derived from G0W0@HSE06 run on cadmium zinc sulfide Cd4ZnS5 in I-4 finished: G0W0 correction to the HSE06 band gap = 0.47 eV
derived from G0W0@HSE06 run on Cd4TeSe3 in Pmm2 finished: G0W0 correction to the HSE06 band gap = 0.40 eV
derived from G0W0@HSE06 run on KTaOCl4 in C2 finished: G0W0 correction to the HSE06 band gap = 1.57 eV
derived from G0W0@HSE06 run on chalcopyrite copper gallium diselenide finished: G0W0 correction to the HSE06 band gap = -0.06 eV